| compound | space group | system | method | remark | result |
|---|---|---|---|---|---|
| Nb₂NiS₄Se₂ | C2/m, monoclinic | holes | HSE06 with spin–orbit coupling | - | thermoelectric power (TEP) at 600 K with doping of 1e+18 per cubic centimetre -6 uV/K; thermoelectric power (TEP) at 600 K with doping of 1e+19 per cubic centimetre -6 uV/K; thermoelectric power (TEP) at 600 K with doping of 1e+20 per cubic centimetre -6 uV/K; thermoelectric power (TEP) at 600 K with doping of 1e+21 per cubic centimetre 2 uV/K |
| Ir₄Si₅ | P2₁/m, monoclinic | electrons as charge carriers | r²SCAN with spin–orbit coupling | The undoped crystal's own electrons and holes change the coefficient by 10 μV/K or more up to 10²¹ per cm³ at 300 K, up to 10²¹ at 600 K and up to 10²¹ at 900 K, and the second set's often at heavier doping and lower temperature too. Those values hang on the overlap, and on giving electrons and holes the same relaxation time. HSE06 gives these bands no gap | thermoelectric power (TEP) at 600 K with doping of 1e+18 per cubic centimetre -2 uV/K; thermoelectric power (TEP) at 600 K with doping of 1e+19 per cubic centimetre -2 uV/K; thermoelectric power (TEP) at 600 K with doping of 1e+20 per cubic centimetre -2 uV/K |